DFT results

rock-salt MgS, temperature: 300, bands: hse06, carriers: holes, doping: 19 by AMSET without the carriers' screening of phonons (r²SCAN's bands fitted to HSE06's, with spin-orbit coupling) => Seebeck coefficient with 10¹⁹ holes per cm³ at 300 K by AMSET 368 μV/K, peak power factor with holes at 300 K by AMSET 6.4 μW/(cm K²), peak power factor with holes at 300 K by AMSET along the best axis 6.4 μW/(cm K²), ratio of the best axis's peak power factor with holes at 300 K by AMSET to the worst axis's at that doping 1.0, peak figure of merit with holes at 300 K for an assumed lattice 0.15
TeSe in P1 by AMSET without the carriers' screening of phonons (r²SCAN's bands fitted to HSE06's, with spin-orbit coupling) => Seebeck coefficient with 10¹⁹ holes per cm³ at 300 K by AMSET 248 μV/K, rate at which polar phonons scatter holes in the pure crystal at 300 K 19.0 per ps, share of polar phonons in the pure crystal's scattering of holes at 300 K 62 %, conductivity with 10¹⁹ holes per cm³ at 300 K by AMSET 256 S/cm
Sc2SeS2 in C2/m, No. 12, temperature: 300, bands: hse06, carriers: holes, doping: 19 by AMSET (r²SCAN's bands fitted to HSE06's, with spin-orbit coupling) => Seebeck coefficient with 10¹⁹ holes per cm³ at 300 K by AMSET 166 μV/K, peak power factor with holes at 300 K by AMSET 5.7 μW/(cm K²), peak power factor with holes at 300 K by AMSET along the best axis 8.5 μW/(cm K²), ratio of the best axis's peak power factor with holes at 300 K by AMSET to the worst axis's at that doping 2.2, peak figure of merit with holes at 300 K for an assumed lattice 0.14
copper cadmium gallium telluride (CuCd2GaTe4) in I-4, No. 82, temperature: 300, bands: hse06, carriers: holes, doping: 19 by AMSET without the carriers' screening of phonons (r²SCAN's bands fitted to HSE06's, with spin-orbit coupling) => Seebeck coefficient with 10¹⁹ holes per cm³ at 300 K by AMSET 265 μV/K, peak power factor with holes at 300 K by AMSET 10.8 μW/(cm K²), peak power factor with holes at 300 K by AMSET along the best axis 10.9 μW/(cm K²), ratio of the best axis's peak power factor with holes at 300 K by AMSET to the worst axis's at that doping 1.0, peak figure of merit with holes at 300 K for an assumed lattice 0.26
Na-In-Sn compound NaInSn2 in P212121, No. 19, temperature: 300, carriers: holes, doping: 19 by AMSET, without screening, in r²SCAN with spin-orbit coupling => Seebeck coefficient with 10¹⁹ holes per cm³ at 300 K by AMSET 307 μV/K
SnSi2Te6 in C2/c, No. 15, temperature: 300, bands: hse06, carriers: holes, doping: 19 by AMSET without the carriers' screening of phonons (r²SCAN's bands fitted to HSE06's, with spin-orbit coupling) => Seebeck coefficient with 10¹⁹ holes per cm³ at 300 K by AMSET 192 μV/K, peak power factor with holes at 300 K by AMSET 4.0 μW/(cm K²), peak power factor with holes at 300 K by AMSET along the best axis 5.8 μW/(cm K²), ratio of the best axis's peak power factor with holes at 300 K by AMSET to the worst axis's at that doping 2.0, peak figure of merit with holes at 300 K for an assumed lattice 0.11
MgGeP2 in I-42d, No. 122, temperature: 300, bands: hse06, carriers: holes, doping: 19 by AMSET (r²SCAN's bands fitted to HSE06's, with spin-orbit coupling) => Seebeck coefficient with 10¹⁹ holes per cm³ at 300 K by AMSET 212 μV/K, peak power factor with holes at 300 K by AMSET 17.3 μW/(cm K²), peak power factor with holes at 300 K by AMSET along the best axis 18.5 μW/(cm K²), ratio of the best axis's peak power factor with holes at 300 K by AMSET to the worst axis's at that doping 1.2, peak figure of merit with holes at 300 K for an assumed lattice 0.26
indium sulfide (In4S3) in Pnnm, No. 58, temperature: 300, bands: hse06, carriers: holes, doping: 19 by AMSET without the carriers' screening of phonons (r²SCAN's bands fitted to HSE06's, with spin-orbit coupling) => Seebeck coefficient with 10¹⁹ holes per cm³ at 300 K by AMSET 198 μV/K, peak power factor with holes at 300 K by AMSET 4.0 μW/(cm K²), peak power factor with holes at 300 K by AMSET along the best axis 6.7 μW/(cm K²), ratio of the best axis's peak power factor with holes at 300 K by AMSET to the worst axis's at that doping 3.5, peak figure of merit with holes at 300 K for an assumed lattice 0.10
β-GaSe in P63/mmc, temperature: 300, bands: hse06, carriers: holes, doping: 19 by AMSET without the carriers' screening of phonons (r²SCAN's bands fitted to HSE06's, with spin-orbit coupling) => Seebeck coefficient with 10¹⁹ holes per cm³ at 300 K by AMSET 233 μV/K, peak power factor with holes at 300 K by AMSET 5.0 μW/(cm K²), peak power factor with holes at 300 K by AMSET along the best axis 11.1 μW/(cm K²), ratio of the best axis's peak power factor with holes at 300 K by AMSET to the worst axis's at that doping 5.9, peak figure of merit with holes at 300 K for an assumed lattice 0.13